Compound & Symmetry & Case & Theory & Remark & Specific surface energy [J m⁻²] \\
\hline
(110) tetragonal NiFe$_{3}$Mn surface & I4mm & t$_{film}$ = 7.9 Å & HSE06 & doubtful: it includes the strain energy of another functional's geometry & 1.7 \\